First-principles data

1. BaNi3Ag2 in P6/mmm, on the lattice of BaPt3Ag2: PBEsol density of states within about 0.2 eV of the Fermi energy 1.147 states/eV per atom, maximum atom-resolved spin moment 0.000 μB
2. BaCu2Ni in R3m: HSEsol density of states within about 0.2 eV of the Fermi energy 0.397 states/eV per atom, average Fermi velocity 6.420 10⁵ m/s
3. Fe5Ni in P2/m: LDA density of states within about 0.2 eV of the Fermi energy 0.935 states/eV per atom, spin polarization near the Fermi level -57.56 %, maximum atom-resolved spin moment 2.650 μB
4. CaB2C2 in Pnnm: PBEsol density of states within about 0.2 eV of the Fermi energy 0.077 states/eV per atom